Formula & Space group & Functional & Remark & E$_{f}$ [eV atom⁻¹] \\
\hline
WMoC & #164 & r2SCAN+SOC & - & 0.0 \\
MgYPdAg & #216 & LDA & - & -0.6 \\
Ti2Sn & P63/mmc & HSE06 & doubtful: it includes the strain energy of another functional's geometry & -0.4 \\
Cs2PbBr6 & Fm-3m & LDA & doubtful: it includes the strain energy of another functional's geometry & -1.4 \\